When the (10-10) surface of Y2Pt4GaPb in P-3m1 is calculated with PBEsol, the surface energy per unit area is 1.24 J m⁻².
We ran r²SCAN+rVV10 on a (102)-oriented Ba2CdTe3 surface in Pnma, no. 62 and found that its surface energy per unit area is 0.56 J m⁻².